According to optB88-vdW//rev-vdW-DF2, the reaction SiCl2* → SiCl* + Cl* on Si-terminated CoSi2(111) precovered with 10.8 O per nm² (1.12 nm² cell) (remark: the same calculation in rev-vdW-DF2 missed its lab check on clean surfaces' barriers; the layer has a lower arrangement that the search missed; the surface itself rearranges; the layer rearranges into a lower form than its reference; may include a further rebuilding of the surface; only an estimate, as no saddle converged) has a TS energy vs. gas-phase reactant of -1.43 eV and a transition-state energy relative to that on the clean surface, both referenced to the gas phase of 0.03 eV.

At the r²SCAN level, N_As at the As core of the 90° Shockley partial dislocation in BAs (F-43m) (Burgers vector 1/6⟨112⟩, line along ⟨110⟩, glide plane (111), core structure: glide set, with the double-period reconstruction, one defect per 13.5 Å of line) (remark: this method missed its lab check in Si; includes the potential of a charged line, which depends on the cell) shows a defect–dislocation binding energy at EF = EV + 0.11 eV, positive for attraction of 1.76 eV and a defect–dislocation binding energy at EF = EV + 0.54 eV, positive for attraction of 2.62 eV.

At the transition-state theory on rev-vdW-DF2//r2SCAN+rVV10 level, the reaction O-H* + GeI4 → O-GeI3* + HI (first ligand exchange) on hydroxylated monoclinic HfO2(-111) surface bearing 2.3 terminal OH and 2.3 bridging OH per nm² (slab area 1.31 nm² per cell) (remark: r2SCAN+rVV10 missed its lab check on barriers; the products lie above the transition state; the saddle may be that of another motion) shows a log10 of the number of barrier crossings per second per free site from the gas at 1 Torr and 200 °C of 3.9, a log10 of the number of barrier crossings per second per free site from the gas at 1 Torr and 300 °C of 3.1 and a log10 of the number of barrier crossings per second per free site from the gas at 1 Torr and 400 °C of 2.5.

At the HSE level, O on N's site with added H near the interface of pseudomorphic Al0.25Ga0.75N on GaN(0001) (4.2 Å into the GaN from its (0001) gallium-face interface with Al0.25Ga0.75N (interface 1)) (remark: one site in one model; the passivant doesn't stay bonded at the defect; not checked against measurements) shows a binding energy (BE) relative to gas-phase atomic H (EF − E_VBM = 0 in GaN, positive means bound) of 2.61 eV, a binding energy relative to an isolated H atom with the Fermi level at midgap of GaN (positive = bound) of 1.01 eV and a hydrogen binding energy referenced to the isolated atom in the n-type limit (Fermi energy at the CBM of GaN, positive if favorable) of 1.18 eV.

At the HSE06 on r2SCAN geometries level, an O atom (bonded to 2 In and 1 Ga; 3.18 Å from the defect) at an O vacancy holding one H (charge +1; as H on metal; the missing O was bonded to 1 In and 2 Ga; nearest metals Ga at 2.0 Å, In at 2.1 Å, Ga at 3.0 Å, Ga at 3.1 Å and Ga at 3.6 Å) in amorphous In-Ga oxide (In:Ga = 1:5) (remark: such values missed their lab check; a learned potential made the glass) shows a NQCC C_Q for ¹⁷O of -3.89 MHz.

According to r2SCAN+rVV10//rev-vdW-DF2, surface-bound H2O on aluminum-terminated Ni2Al3(10-11) (remark: the same calculation in rev-vdW-DF2 missed its lab check) has an E_ads (negative if bound) of -0.85 eV.

At the r2SCAN+rVV10 + harmonic transition-state theory on rescaled r2SCAN geometries and vibrations level, boron diffusing interstitially in MoP (molybdenum phosphide) (P-6m2) (fastest direction: [001]) (remark: not checked against measurements; most of the impurity would be trapped at vacancies, so a measured diffusivity would be lower) shows a common logarithm of the diffusion constant in m² s⁻¹ at 100 °C of -17.6, a common logarithm of the diffusion constant in m² s⁻¹ at 400 °C of -12.6, a common logarithm of the diffusion constant in m² s⁻¹ at 800 °C of -10.2, a diffusion activation energy Q (from the slope of the Arrhenius plot at 400 °C) of 0.84 eV and a base-10 logarithm of the Arrhenius prefactor for diffusion in m²/s at 400 °C of -6.3.

At the PBEsol ΔSCF on r2SCAN+rVV10 geometries level, an O atom (in H5O3Si2; bonded to H and O; accepting an H bond from O, donating an H bond to O) of the adsorbed product of the step O-SiH2(SiH3)* + O3 → O-SiH(SiH3)(OOOH)* (earlier: Si3H8 binds at O-H and loses SiH3 as SiH4) on silanol-terminated SiO2 (α-cristobalite, (101) face) with 4.9 single ≡Si–OH sites per nm² (adsorbate coverage of 0.61 per nm²) (remark: not checked against measurements; the product may have lower forms; less sure, as electrons probably drifted into a level that the hole pulls down) shows an O 1s binding energy minus that of O bonded to O in gaseous O3 of -2.44 eV.

At the HSE06-D3(BJ)//r2SCAN+rVV10 with a ωB97M-V cluster correction level, the reaction N-SiH2(NEt2)* + NH3 + NH3 → N-SiH2(NH2)* + HNEt2 + NH3 (co-reactant's ligand exchange; following N-H* + SiH2(NEt2)2 → N-SiH2(NEt2)* + HNEt2; the grafted Si is bonded to one NH of the surface) on β-Si3N4(0001) (NH2: 6.0/nm², NH: 6.0/nm²) (slab area 1.50 nm² per cell) (remark: not checked against measurements) shows a coadsorption energy of the two molecules before reaction (negative when bound) of -0.67 eV, an E_rxn (non-interacting reactants to non-interacting products) of 0.15 eV, an energy of reaction with all products still adsorbed, relative to the isolated reactants of -0.61 eV and a desorption energy of both gaseous products of 0.76 eV.

At the r2SCAN+rVV10 level, Hf-alloyed BaZrO3 perovskite with 4 Hf on the Zr sublattice per 8 formula units (single quasirandom supercell, fully relaxed at zero pressure, P42/mmc phase, pseudocubic lattice parameters a ≤ b ≤ c) (remark: this method missed its lab check) shows a soft-mode frequency (E ∥ a) of 111 cm^-1, a soft-mode frequency ωs in the b direction of 111 cm^-1, a soft-mode wavenumber along c of 114 cm^-1, a Δε_soft/ε_ion along a of 0.28, a fractional soft-mode contribution to ε_ion along b of 0.28 and a soft-mode fraction of the ionic dielectric constant along c of 0.36.

According to transition-state theory on r2SCAN+rVV10 with PBEsol's prefactor, one Pd adatom at the A step of Ti(0001), the step with a square microfacet (remark: this method missed its lab check on barriers) has an on-terrace surface-diffusion hopping rate per path at 25 °C of 5.3e+09 s⁻¹, an on-terrace surface-diffusion hopping rate per path at 100 °C of 1.8e+10 s⁻¹ and an on-terrace surface-diffusion hopping rate per path at 250 °C of 7.1e+10 s⁻¹.

At the transition-state theory with Eckart tunneling on ωB97M-V//ωB97X-D3(BJ) level, the gas-phase oxidative addition PtCl2(CO) + HBr → PtHBrCl2(CO) (remark: this method missed its lab check on rates; overstated, as the saddle lies below the reactants; may be far slower at low pressure) shows a log₁₀ reaction probability per collision (100 °C, high-pressure limit) of -3.4, a log₁₀ reaction probability per collision (200 °C, high-pressure limit) of -3.5, a log₁₀ reaction probability per collision (300 °C, high-pressure limit) of -3.5 and a log₁₀ reaction probability per collision (400 °C, high-pressure limit) of -3.5.

At the HSE level, a scandium–manganese defect pair (Sc_{Ga}–Mn_{Ga}) in wurtzite GaN (charge -1, spin 5/2, about Cs symmetry, nucleus: Ga with 4 N at 1.91 to 1.96 Å, 3.21 Å from the atom with the most spin, mean of 4 alike) (remark: the isotropic part lacks core polarization) shows an A_iso(⁶⁹Ga) of 9.78 MHz and an anisotropic part (A∥ − a_iso)/2 of the ⁶⁹Ga hyperfine interaction of 0.60 MHz.

According to B3LYP-D4/C-PCM, the second transition state in the aqueous cleavage of the Si-Br bond of Si(SiH3)3-Br (a cluster model of silicon after a halogen's etch) by H3PO4 (3 further explicit waters, etchant at 1 mol/L, associative path; at this point: Si-Br breaks and H transfer) has a Si–Br(leaving group) distance of 2.979 Å and a magnitude of the unstable-mode frequency of 450 cm^-1.

According to PBEsol at r2SCAN's lattice, nitrogen in an interstitial position in 3C-SiC (F-43m) (3C polytype, charge -1, C1 symmetry, local vibrational mode: the 2nd highest of 2, mostly of atoms other than the defect's N) (remark: may lie within the host's longitudinal optical band) has an ω_harm of 961 cm^-1.

At the optB88-vdW//rev-vdW-DF2 level, the reaction WO2Cl2(g) + 1/2 CH3OH(g) → W(s) + 1/2 CO(g) + O2(g) + 2 HCl(g) (remark: this method missed its lab check, putting depositions too far uphill) shows an electronic contribution to the reaction energy of 6.66 eV, a reaction free energy at 200 °C with each gas at 1 bar of 5.20 eV, a reaction free energy at 300 °C with each gas at 1 bar of 4.94 eV and a reaction free energy at 400 °C with each gas at 1 bar of 4.68 eV.

According to r2SCAN+rVV10, a Ge•(Si₂Ge) dangling bond near the relaxed Si0.25Ge0.75(001)/SiO2 boundary (0.9 Å into the Si0.25Ge0.75 from interface 1, total charge 0, reaction: Ge• + H2O → Ge-OH + H) (remark: one path at one site in one model; the released atom ends up bonded, not free; the products have a lower arrangement; not checked against measurements) has an energy change from the isolated neutral dangling bond and gaseous H2O to the final state of 0.13 eV.

According to LAK on r2SCAN geometries, an O atom (bonded to 2 In and 1 Ga; 2.72 Å from the defect) at an O vacancy (charge +2; the missing O was bonded to 2 In and 2 Ga; nearest metals In at 1.8 Å, Ga at 2.1 Å, In at 2.2 Å, Ga at 2.6 Å and Ga at 3.4 Å) in amorphous In-Ga-O with In:Ga = 2:1 (remark: such values missed their lab check; a learned potential made the glass; includes a lasting rearrangement of the glass) has a NQCC C_Q for ¹⁷O of 4.02 MHz.

According to HSE06-D3(BJ)//r2SCAN+rVV10, the reaction CuCl2(NH3)* + 2 H* (on O) → Cu vacancy holding 2 H + CuCl2(NH3)(g) at a top Cu atom (originally bonded to 3 O) on adsorbate-free CuO(111) (1.39 nm^2 surface supercell) (remark: not checked against measurements; a state may be metastable; another spin state is close in energy; r2SCAN+rVV10 distorts this crystal's cell) has an energy change on desorption of the etch product of 2.09 eV.

At the G0W0@ωB97X-D3(BJ)//ωB97X-D3(BJ) level, gaseous BiF (name: bismuth monofluoride) (remark: not checked against measurements) shows an EB of occupied level 7 (numbered from the HOMO, degenerate levels grouped) of 19.5 eV and an EB of occupied level 8 (numbered from the HOMO, degenerate levels grouped) of 34.4 eV.

According to r2SCAN+rVV10, the removal of one surface atom as ZrF4(g) on bare ZrO2(001) (monoclinic, rearranged, 5.6 O replaced per nm², 2 F added per O removed) (1.07 nm^2 surface supercell) (remark: not checked against measurements; an upper bound) has a removal energy of the most easily removed site found, with surface species providing any ligands of 4.68 eV.

At the optB88-vdW//rev-vdW-DF2 level, the reaction MoH2Cp2* → MoH2(Cp)* + (Cp)* on Mo(111) (remark: the same calculation in rev-vdW-DF2 missed its lab check; the barrier may be far too high, as the path may not begin at the reactant's lowest pose; it probably has a faster way to split; no saddle, as the path falls straight to the products) shows a highest energy on the proposed pathway, relative to the vapor-phase reactant of -3.74 eV.

According to PBEsol on HSE06 geometries, a vacancy of Y next to interstitial H in cubic Y2O3 (Ia-3) (charge -1, spin 1/2, on the Y site with 6 O at a mean 2.28 Å, about C1 symmetry, nucleus: Y with 6 O at 2.21 to 2.35 Å, 2.34 Å from the atom with the most spin) (remark: this charge is never the stable one; the isotropic part lacks core polarization) has an A_iso(⁸⁹Y) of 5.47 MHz and an anisotropic ⁸⁹Y hyperfine parameter b (A∥ = a + 2b) of 0.09 MHz.

At the TASK on r2SCAN geometries level, SiGe:Cd (F-43m, N_Cd = 3.7×10²⁰ cm⁻³, 1.56% of Si sites) (atomically ordered alloy, neutral dopants on a regular lattice, r2SCAN cell of the dopant-free crystal, SOC off) (remark: not checked against measurements; its carriers are neither clearly free nor bound) shows a doping-induced conduction band edge shift (aligned at the host cores) of 0.037 eV, a Bloch spectral weight of the CB edge of 98 %, a Cd contribution to the conduction band minimum of 0.3 % and a CBM spin splitting (minority − majority) of 0.003 eV.

At the HSE06 on r2SCAN+rVV10 geometries level, antipolar orthorhombic (Pbca) Hf0.5Zr0.5O2 with Er on 6.25% of the cation sites and compensating vacancies on 1.56% of the O sites (clamped to the polar phase's (001) plane at 0% biaxial strain, in its own lowest orientation, one quasi-random Hf15Zr15Er2O63 cell) (remark: not checked against measurements; 4f levels left out) shows a highest occupied state relative to that of the polar Pca2_1 film (anion alignment) of -0.09 eV and a conduction-band offset relative to the polar Pca21 film (anion-aligned) of 0.03 eV.

According to optB88-vdW//rev-vdW-DF2, Hf(NH3)Cl4(ads) → Hf(NH3)Cl3(ads) + Cl(ads) on HfN(100) with mixed Hf/N termination (remark: this method puts whole depositions too far uphill) has a reaction energy with each species adsorbed separately of 0.70 eV.

According to ωB97X-D3(BJ), the transition state of the gas-phase oxidative addition Ru(CH3)Cp(CO) + CH3CH2I → Ru(C2H5)(CH3)CpI(CO) (singlet reaction channel) has a distance between the C and I atoms of the bond being broken of 2.48 Å, a C-I Mayer bond order (breaking bond) of 0.62, a Ru-C distance (forming bond) of 2.71 Å, a Mayer bond order (MBO) of the Ru–C bond being formed of 0.29, a Ru-I distance (forming bond) of 2.69 Å and a Mayer bond order (MBO) of the Ru–I bond being formed of 0.66.

At the optB88-vdW//rev-vdW-DF2 level, *NH3 → *NH2 + *H on PF3*-precovered Ir(111), 2.9 PF3* nm⁻² (cell cross-section 1.03 nm^2) (remark: not checked against measurements) shows a reaction energy with each species adsorbed separately of 0.43 eV.

According to r2SCAN+rVV10, the etch step (*Ge)2(*GeH)GeH + NF2(g) → (*Ge)2(*GeH)Ge• + NHF2(g) (NF2• taking H) on (2×1)-reconstructed Ge(100) surface with each dimer atom capped by a single H (supercell cross-section 1.28 nm²) (remark: not checked against measurements) has an adsorption energy E_ads before reaction (negative = exothermic) of -0.16 eV, an E_rxn (non-interacting products minus non-interacting reactants) of -0.08 eV, a reaction energy ΔEr (free reactants to adsorbed products, desorption excluded) of -0.36 eV and a desorption energy E_des of the volatile product of 0.28 eV.

According to PBEsol ΔSCF on r2SCAN+rVV10 geometries, a C atom (in a molecule with no bond to the surface; bonded to 3 H and Si; one of 3 alike) of intact adsorbed SiMe3(NEt2) on a-Al2O3 functionalized with OH at 7.2 groups/nm² (adsorbate coverage of 0.90 per nm²) (remark: its lab check passed, but had no case like this; one small patch, and a learned potential made the glass; the surface is metastable, as it has a lower form) has a C 1s core ionization energy (relative to the vacuum level of the surface with no adsorbate, calibrated using one experimental peak) of 289.19 eV.

At the HSE level, the fluorine–vacancy pair moving on the oxygen sublattice in ZrSiO4 (I4_1/amd) (path: the lowest for long-range travel, charge +1) (remark: a rival form or path lies close; not checked against measurements) shows an activation volume for migration (positive when the barrier increases with pressure) of 1.8 Å³, a rate of change of the diffusion barrier with equibiaxial tensile strain in the (001) plane of -44 meV/%, a lowest (signed) strain coefficient of the migration energy among orientations, under uniaxial tension along [100] of -93 meV/% and a max. dE_m/dε over orientations (uniaxial stress ∥ [100], tensile ε > 0) of 51 meV/%.

According to PBEsol on r2SCAN geometries, vacancy-mediated migration of rhodium in TiN (titanium nitride) (Fm-3m) (substitutional on the Ti site, paired with V_Ti) (remark: not checked against measurements) has a solute–vacancy binding energy (positive = attractive) of 0.50 eV.